{"compound": "In-Ga-Zn oxide (amorphous, 5:1:6 metal atomic ratio)", "system": "Zn atom (bonded to 4 O; 3.56 Å from the defect) at interstitial H (charge -1; as a hydroxyl; nearest metals Zn at 2.4 Å, Zn at 2.5 Å, In at 2.7 Å, Zn at 2.9 Å and Zn at 3.3 Å)", "method": "LAK on r²SCAN geometries", "remark": "such values missed their lab check; a learned potential made the glass; it may ionize in a larger cell; metals trap two of the electrons, and in HSE06 such forms are almost never as stable as charge +1", "⁶⁷Zn quadrupole coupling constant (C_Q) [MHz]": 23.5}
{"compound": "Si", "space_group": "Fd-3m", "system": "slip by 1/6[11-2] on (111), in the glide set, under 3% tensile strain along the plane's normal, counting the work against that constant stress", "method": "HSE06 on r²SCAN geometries", "remark": "not checked against measurements", "unstable stacking fault energy γ_usf with relaxation only normal to the slip plane [mJ/m²]": 1846, "generalized stacking fault energy (GSFE) at the end of the slip path, relaxed only normal to the fault plane [mJ/m²]": 31.2}
{"compound": "the transition state in the aqueous cleavage of the Ge-Te bond of GeH2(OH)-TeGeH3 (a cluster model of GeTe) by HCl", "system": "3 further explicit waters, etchant at 1 mol/L, its parts already together, direct path with no adduct; at this point: Ge-Cl forms and Ge-Te breaks", "method": "ωB97M-V/SMD//B3LYP-D4", "Wiberg bond order between the central Ge and the leaving Te": 0.43, "IAO-derived charge of the germanium center [e]": 0.87, "q_IAO(leaving Te) [e]": -0.57, "WBI of the forming Ge–Cl bond": 0.60}
{"compound": "amorphous Al2O3 film surface with an areal OH density of 7.2/nm²", "system": "reaction C2H3O2* + H2O → AcOH + OH* at a full inhibitor layer of acetic acid (bound by AcOH + OH* → C2H3O2* + H2O; 5.4 per nm²), 1.11 nm² cell, gas at 10 Pa", "method": "transition-state theory on ωB97M-V//r²SCAN+rVV10", "remark": "r2SCAN+rVV10 missed its lab check on layers' densities and losses; a higher saddle may lie on the way; one patch of a glass that a learned potential made; the slab has a lower form; the top comes before the co-reactant splits; with estimated vibrations", "Arrhenius activation energy of the reaction from the adsorbed state at 250 °C [eV]": 1.43, "common logarithm of the forward reaction rate coefficient (per second, from the adsorbed state) at 250 °C": -0.6, "log kb (base 10, backward reaction, s⁻¹) at 250 °C": 12.2, "lg of the reactive collision probability at the surface at 250 °C": -9.9}